Calculations on Na$_3$Ca$_2$TaO$_6$ [Fddd] with r2SCAN+rVV10 yield a calculated band gap of 4.8 eV.
With HSE12s, we obtain for the (010) surface of Al2O3 [P21/c] (6.0 Å film) a calculated band gap of 5.8 eV. As measured, bulk Al2O3 (phase not stated) has a band gap of 8.7 eV (approximate value).
With DFT-r2SCAN, we obtain for WC-type hafnium monosulfide(11$\bar{2}$0) surface (10.1 Å thin film) a calculated band gap of 0.0 eV.
With HISS, we obtain for the (11-20) surface of CsLi2BiBr6 [R-3] (3.5 Å film) a calculated band gap of 2.2 eV.